Computed values

We ran DD-PBE0 on HSE06 geometries on N_O–Al_Si in sinoite (disilicon dinitride oxide) (charge 0, spin 1, about C1 symmetry, nucleus: Si with 4 N at 1.69 to 1.75 Å, 1.75 Å from the atom with the most spin) and found that its Voronoi spin population of the atom is -0.005 electrons.
We ran r2SCAN meta-GGA on V-substituted ZnO (P63mc, Zn-site dopant fraction 2.78%, dopant concentration 1.2×10²¹ cm⁻³) (neutral dopant in a 3m configuration, repeated periodically, cell clamped at the dopant-free r2SCAN lattice) (remark: not checked against measurements) and found that its average bond length around V is 1.916 Å, its shortest nearest-neighbour bond length at the vanadium atom is 1.912 Å, its largest first-shell V–neighbor separation is 1.929 Å, its shift of V away from its nominal lattice site is 0.04 Å, its supercell magnetic moment per dopant atom is 2.06 μB and its mean undoped-host bond length at the substitution site is 1.973 Å.